First-principles data

ErHCl, nanosheet by rVV10 -> lattice constant a 3.803 Å, height between the outermost atoms 6.186 Å